Calculated properties

At the RPBE + dilute-defect thermodynamics level, antisite Lu on the Al sublattice in cubic Al3Lu (Pm-3m) (remark: not checked against measurements) shows an effective formation energy at low temperature (stoichiometric crystal) of 1.96 eV.

At the GGA-PBEsol level, a 4-atom Ru cluster on Pt(111) (unreacted with the surface) (remark: the same calculation in r2SCAN+rVV10 missed its lab check) shows an energy of the heaped or upright form less the flat-lying form of 1.19 eV.

At the HSE level, C on the O site in m-zirconium dioxide (charge +3, spin 1/2, on the O site with 3 Zr at a mean 2.09 Å, about C1 symmetry, nucleus: O with 1 C at 1.38 Å and 2 Zr at 2.21 to 2.23 Å, 1.38 Å from the atom with the most spin) shows a net p spin on the atom (in its PAW sphere) of 0.078 electrons.

At the RPBE//rev-vdW-DF2 level, the reaction SiN(CH3)2* → N(CH3)2* + Si* on Si-terminated TiSi(210) (axes b < c < a) shows an activation barrier from the adsorbed reactant of 0.79 eV.

According to ωB97X-D3(BJ), the prereaction complex for gas-phase formation of Nb(HCOO)F4 and HF from NbF5 and HCOOH by protonolysis (singlet spin state) has a Nb-F distance (bond that the reaction breaks) of 1.94 Å, a Nb-F Mayer bond order (bond that the reaction breaks) of 0.71, a H-O distance (bond that the reaction breaks) of 1.00 Å, a H-O Mayer bond order (bond that the reaction breaks) of 0.89, a Nb-O distance (bond that the reaction forms) of 2.23 Å and a Nb-O Mayer bond order (bond that the reaction forms) of 0.33.

At the HSE level, Os on the Hf site in baddeleyite-type hafnia (M_tot = 2 μ_B at q = +2, M_tot = 3 μ_B at q = +1) (remark: a lower electronic state was found; the carrier changes its orbital on the way; such barriers missed their lab check, and real ones can be far lower) shows a Marcus capture barrier (electron capture at charge +2) of 1.32 eV.

At the harmonic transition-state theory on rev-vdW-DF2 level, the surface reaction CH3CCH* → CH3CC* + H* on the Al-terminated γ-TiAl(110) surface (remark: this method missed its lab check on barriers) shows a log10 of the forward rate constant in s⁻¹ (200 °C) of 9.1, a log10 of the forward rate constant in s⁻¹ (300 °C) of 9.8, a log10 of the forward rate constant in s⁻¹ (400 °C) of 10.3, a log10 of the backward rate constant in s⁻¹ (300 °C, per site at unit coverages) of 6.1 and a log10 of the reaction probability per collision from the gas (300 °C) of 0.0.

According to HSE06 (partly with r²SCAN force constants) + T-matrix and Boltzmann transport, La on the Si site in 3C-silicon carbide (defects of charge -1 at 1 × 10²⁰ cm⁻³, no scattering by free electrons or holes) (remark: the same calculation in r2SCAN missed its lab check on dopants that give free carriers; the defect's scattering is probably a little low; from a small supercell, whose images affect the defect strongly) has a mean phonon-defect scattering rate from the force-constant change alone (2 THz) of 0.77 ns⁻¹, a mean phonon-defect scattering rate from the force-constant change alone (3 THz) of 5.2 ns⁻¹, a mean phonon-defect scattering rate from the force-constant change alone (4 THz) of 33 ns⁻¹, a mean phonon-defect scattering rate from the force-constant change alone (6 THz) of 370 ns⁻¹, a mean phonon-defect scattering rate from the force-constant change alone (8 THz) of 150 ns⁻¹ and a mean phonon-defect scattering rate from the force-constant change alone (12 THz) of 55 ns⁻¹.

At the rev-vdW-DF2 level, Mo(acac)2 adsorbed on Mo(321) (acac: acetylacetonate) shows a shortest bond from adsorbate Mo to surface Mo of 2.60 Å, a shortest bond from adsorbate C to surface Mo of 2.32 Å, a shortest bond from adsorbate H to surface Mo of 2.12 Å, a shortest bond from adsorbate O to surface Mo of 2.07 Å, a C-H bond length within the adsorbate of 1.15 Å and a longest C-C bond length within the adsorbate of 1.53 Å.

At the HSE06 (relaxed in HSE06) level, hydrogen substituting for oxygen (H_O) in amorphous InGaZnO4 generated with a cooling rate of 270 K/ps (remark: a learned potential made the glass; not checked against measurements; the RPA puts such levels lower in energy; leaves out sites that trap nothing; some of its traps are shallow in r2SCAN, and may ionise in a larger cell) shows a standard deviation over sites of the transition level (+1/-1) of 0.38 eV and a standard deviation over sites of the transition level (+1/-1, after any downhill hop at each charge) of 0.34 eV.

According to RPBE, Bi at the coincidence interface of Cu(111) with Ta-terminated WC-type TaN(0001) (one solute atom per 0.66 nm², matched at 4:3 surface cells, rotated by 30°, TaN strained by -0.6% and -0.6%) (remark: not checked against measurements; an idealized interface, with no sites tried inside the TaN) has a segregation energy from a substitutional site in bulk Cu (negative if bound) (most stable site) of -0.25 eV.

At the RPBE on rescaled r²SCAN geometries level, an isolated 2.32 nm thick (100) slab of cubic Cu (copper) (Fm-3m) (thickness 13 ML, temperature 300 K, current direction [001]) (remark: not checked against measurements) shows a ballistic conductance per width (Fermi level shifted by -0.2 eV) of 30.4 G₀/nm, a ballistic conductance per width (Fermi level shifted by -0.1 eV) of 30.7 G₀/nm, a ballistic conductance per width (Fermi level shifted by +0.1 eV) of 31.9 G₀/nm and a ballistic conductance per width (Fermi level shifted by +0.2 eV) of 31.9 G₀/nm.

According to a collision-limit estimate on PBE0-D3(BJ) with Lindemann falloff, the gas-phase reaction cyclo[CH(CH3)CH2CH2CH2CH2] → cyclo[CH2CH2CH2CH2CH] + CH3 (remark: not checked against measurements) has a log10 of an upper bound on the rate constant in s⁻¹ (300 °C, in 100 Pa of N2) of -12.5.

At the r²SCAN-D4//ωB97X-D3(BJ) level, the gas-phase reaction e + CF3O → COF2 + F⁺ + 2e (parent molecule: trifluoromethoxy radical) (remark: not checked against measurements) shows a thermochemical threshold energy at 0 K of 18.75 eV.

At the RPA@PBEsol//r²SCAN+rVV10 level, AlMe3 adsorbed on bare TiN(100) (coverage 0.86 per nm², intact) (remark: not checked against measurements; counts from the monomer, though the vapour can be largely dimers) shows an adsorption energy (negative if bound) of -1.77 eV.

At the HSE06 on r²SCAN+rVV10 geometries level, Pb-doped α-PbO2-type TiO2 (1 Pb_Ti + 1 V_O per 12 f.u.) (most stable arrangement identified, cell fully relaxed at 0 GPa) (remark: the same calculation in r2SCAN+rVV10 missed its lab check; the rutile cell is partly reconstructed; the rutile cell can't hold a distortion that may lower it; the α-PbO2-type cell is partly reconstructed; these methods wrongly put other TiO2 phases below rutile; the α-PbO2-type cell's phonons weren't tested) shows an energy relative to the rutile phase of -29.1 meV per formula unit.